Crystal; Functional; Remark; Result
amorphous Fe70B16Ti8Cr6; r²SCAN; a learned potential made the glass; "mass density (ρ) 7.038 g/cm^3; average coordination number 12.2; mean bond length 2.525 Å; E_form 0.0406 eV/atom"
a-Ta15.8Si12.3La7O45.4N19.5; a learned potential; -; "mass density (ρ) 6.039 g/cm^3; atomic density (N) 70.21 atoms/nm³; average cation CN 5.334"
amorphous Si78Al22 oxide; a learned potential; -; "mass density (ρ) 2.263 g/cm^3; atomic density (N) 67.82 atoms/nm³; average cation CN 4.013"
amorphous zinc germanium gallium tungsten oxide (Zn0.48Ge0.3Ga0.12W0.1O1.56); r²SCAN with HSE06's shift; a learned potential made the glass; "calculated Tauc bandgap E_g 3.74 eV; refractive index at 633 nm 1.894"